CaSn2S3 in P-3m1 was studied in DFT-PBEsol, where its volume per atom equals 23.6 Å3/atom.

Within DFT-PBEsol, MgZn₄Se₂Te₃ in R3m (ε_[11-20] = +2%, uniaxial) is found to have a volume per atom of 26.8 Å3/atom.

Within HISS, C₄H₆N₄O₃S₂ in P-1 (at p = 3 GPa) is found to have a theoretical bandgap of 4.79 eV.

Within HSE06+D3(BJ), YOI (yttrium oxide iodide) in P4/nmm (remark: doubtful: it includes the strain energy of another functional's geometry) is found to have a formation energy from the elements of -3.14 eV/atom.

CaMn₂Sb₂ in P-3m1 was studied in DFT-PBEsol (remark: not the ground state; doubtful), where its volume per atom equals 23.0 Å3/atom.

PtAuSb₂ in P-3m1 was studied in PET-OMat-S (machine-learned potential), where its elastic stiffness coefficient c44 equals 14.43 GPa, its Hill-averaged Poisson ratio equals 0.384, its polycrystalline longitudinal sound velocity equals 3.237 km s⁻¹, its polycrystalline transverse sound velocity equals 1.406 km s⁻¹ and its elastic-constant Debye temperature T_D equals 166.2 K.

Within BEEF-vdW, Cu₂MnSbS₄ in Fmm2 (moments aligned ↑↑↓) is found to have a net spin moment of 0.16 μ_B/atom.

Within DFT-r2SCAN, La2Pt2CuAuZn4 in P-4m2 (+1.5% uniaxial strain along [110]) is found to have a D(E) averaged from about 0.2 eV below to about 0.2 eV above E_F of 0.532 states/eV per atom, a strain energy per atom of -0.088 meV atom⁻¹ and a longitudinal stress in uniaxial tension (+) or compression (−) of 0.157 GPa.

Within r2SCAN+D3(BJ), ScSb₃Se₄Te₂ in Cm (ε_[010] = -3%, uniaxial) is found to have a directionally averaged hole effective mass (harmonic mean) of 0.486 m0, a strain energy per atom of 6.021 meV atom⁻¹ and a longitudinal stress in uniaxial tension (+) or compression (−) of -2.235 GPa.

Within MACE-MPA-0 (machine-learned potential), HgPb2SnTe4 in P2/m is found to have a G_Hill of 11.34 GPa, an aggregate Young's modulus Y (VRH) of 30.91 GPa, a Hill-averaged Poisson ratio of 0.363, a polycrystalline longitudinal sound velocity of 2.598 km s⁻¹, a polycrystalline transverse sound velocity of 1.204 km s⁻¹ and an elastic-constant Debye temperature T_D of 125.9 K.

Ag₈Sn₃ in C2/m was studied in DFT-PBEsol, where its incompressibility equals 96 GPa.

Mg₂Sn₂SiO₈ in C2/m was studied in vdW-DF3-opt1, where its theoretical bandgap equals 2.45 eV.